With r²SCAN+rVV10, we obtain for a free-standing (111) film of 10 cation layers cut from polar orthorhombic (Pca21) Hf0.5Zr0.5O2 (polar axis c, Hf and Zr in alternate planes, with 4 H2O taken up on each face and 1 × (H⁺ taken off on the positive face and H⁺ added on the negative face) per 45 Å² cell) (remark: not checked against measurements) a spacing between cation layers 7 and 8 (counted from the polarization's positive face) of 2.949 Å, a spacing between cation layers 8 and 9 (counted from the polarization's positive face) of 2.947 Å and a spacing between cation layers 9 and 10 (counted from the polarization's positive face) of 2.940 Å.